Calculated properties

Ru2Nb3N5 in R-3m, at 9 GPa by PBE -> volume change -3.234 %
VSi5C6 in No. 115, at 2.5 GPa by PBEsol -> volume change -1.118 %
Mn2AsBr in No. 156, at 3 GPa by rVV10 -> volume change -10.53 %
HfZr2O6 in No. 139, at 6 GPa by PBEsol -> volume change -2.175 %
Ta4WN4Cl4 in No. 156, at 4 GPa by rev-vdW-DF2 -> volume change -7.612 %
ordered Mg0.6Zn0.4O in No. 166, at 8 GPa by PBE -> volume change -4.504 %
matlockite-type BaFCl in P4/nmm, at 2 GPa by r2SCAN -> volume change -3.775 %
NaFeNb2O6 in No. 123, at 10 GPa by PBE -> volume change -4.732 %
Cs2Ge2Cl3Br3 in No. 115, at 0.5 GPa by PBE -> volume change -1.896 %
Co2PdNi2 in No. 166, at 5 GPa by PBEsol -> volume change -2.144 %
PbCdTe2 in P3m1, at 2 GPa by LDA -> volume change -5.313 %
Pb2Si6CGe7 in No. 156, at 1 GPa by PBEsol -> volume change -1.369 %
MnTe in No. 194, at 2 GPa by PBEsol -> volume change -5.152 %
Cu3VO4 in No. 121, at 2 GPa by PBE -> volume change -1.627 %
SnSi2CGe2 in P3m1, at 4 GPa by rev-vdW-DF2 -> volume change -5.093 %
Li2ThN2 in No. 147, at 3 GPa by r2SCAN -> volume change -2.419 %
LaAgOS in No. 156, at 0.5 GPa by PBEsol -> volume change -0.580 %
ScCdInO4 in No. 160, at 12 GPa by PBE -> volume change -7.351 %
KMgYN2 in No. 115, at 4 GPa by PBEsol -> volume change -8.530 %
Bi2TiAlO6 in No. 123, at 6 GPa by PBE -> volume change -3.076 %
BaSnZr2O6 in P4/mmm, at 2 GPa by PBEsol -> volume change -1.163 %
B4 MgO, at 1.5 GPa by PBEsol -> volume change -7.529 %
ordered GeS0.5Se0.5 in No. 166, at 2 GPa by PBE -> volume change -2.986 %
KLiTa2O6 in No. 155, at 8 GPa by PBEsol -> volume change -5.200 %